Calculated properties

crystal  space group  system  functional  remark  result
GaN (wurtzite), Er content 4.17% of cation sites  -  zero pressure, one Ga46Er2N48 SQS, single-domain state  LDA  not checked against measurements  C11 346 GPa; C12 137 GPa; C13 107 GPa; C33 374 GPa; C44 90 GPa
the gas-phase dissociative ionization e⁻ + GaMe(Me-amd) → GaMe + Me-amd⁺ (rearranged) + 2 e⁻  -  Me-amd: N,N'-dimethylacetamidinato  PBE0-D3(BJ)//ωB97X-D3(BJ)  not checked against measurements  thermodynamic energy threshold E_thr at 0 K 10.47 eV
the reaction CH3C(C)CHCC* → CH3C(C)CHC* + C* on Ru(0001) precovered with 11.8 O per nm²  -  1.02 nm² cell  rev-vdW-DF2  not checked against measurements  reaction energy E_rxn, non-interacting separate adsorbates 0.70 eV
CH3NH2* → CH3NH* + H* on the Si-terminated (10-11) surface of hexagonal MoSi2  -  -  harmonic transition-state theory on r2SCAN+rVV10//rev-vdW-DF2  the same calculation in rev-vdW-DF2 missed its lab check on barriers  log10 of the forward rate coefficient in s⁻¹ at 200 °C 4.6; log10 of the forward rate coefficient in s⁻¹ at 300 °C 6.1; log10 of the forward rate coefficient in s⁻¹ at 400 °C 7.1; log10 of the reverse rate coefficient in s⁻¹ per surface site at 300 °C, for unit coverages of the reacting species -0.2; log10 of the fraction of gas-phase collisions with the surface that lead to reaction at 300 °C 0.0
amorphous InGaZnO4 of low density (5.53 g/cm³)  -  Zn atom (neighbours O at 1.96, 1.96, 1.96, 2.06 and 2.50 Å; nearest metal Ga at 2.95 Å), defect-free, quenched sample 8  HSE06 ΔSCF on r2SCAN geometries  not checked against measurements; a learned potential made the glass  ΔBE(Zn 2p) relative to the Zn mean in the defect-free film -0.32 eV
gaseous InMe3(C2H4)  -  -  PBE0-D3(BJ)  -  min. d(In-C) (central atom–ligand) 2.170 Å; largest In-C separation between central In and a ligand C 2.926 Å; IAO atomic charge at the In center 0.95 e; Bader partial charge on the In centre 1.24 e
amorphous In-Ga mixed oxide with a molar In-to-Ga ratio of 3:1  -  Ga atom (neighbours O at 1.87, 1.89 and 1.89 Å; H at 1.53 Å; nearest metal In at 3.00 Å; 1.53 Å from the defect) at interstitial H (charge -1; as H on metal; nearest metals Ga at 1.5 Å, In at 2.3 Å, In at 2.5 Å, In at 3.3 Å and Ga at 3.4 Å)  HSE06 ΔSCF on r2SCAN geometries  not checked against measurements; a learned potential made the glass; usually not the lowest form at this charge; includes a lasting rearrangement of the glass; without the cell's charged background, about 0.2 eV higher per unit of positive charge  ΔBE(Ga 2p) relative to the Ga mean in the defect-free film -0.41 eV
ordered Sc0.125Al0.875N  Cm  As replacing N (As_N), ordered alloy, lattice site 2a, coordination shell Al ×4 at avg. 1.94 Å, best-case growth for forming this defect, Δμ(As) = 0 eV, Δμ(N) = -1.17 eV w.r.t. the pure elements  r2SCAN with HSE06 band edges + a polaron self-interaction correction  the host itself is unstable; the chemical potentials are unsure; not checked against measurements  energy of formation for net charge +1 with the electron chemical potential at the VBM 1.43 eV